The (100) surface of CrBO₄ (space group I4̄) (t_film = 4.6 Å) was studied in WC (remark: doubtful: it includes the strain energy of another functional's geometry), where its specific surface energy equals 0.50 J/m2.
Within r2SCAN meta-GGA, the (001) surface of BaPt₄In₆ (space group I4̄2m) (t_film = 5.0 Å) is found to have a specific surface energy of 0.99 J/m2.
The (100) surface of BaAg₂BSe₄ (space group I4̄2m) (t_film = 6.8 Å) was studied in HSE06 hybrid DFT (remark: doubtful: it includes the strain energy of another functional's geometry), where its specific surface energy equals 0.36 J/m2.
Within r²SCAN+D3(BJ), the (100) surface of Y₂RhSn (space group P2₁/m) (t_film = 11.6 Å) is found to have a specific surface energy of 1.29 J/m2.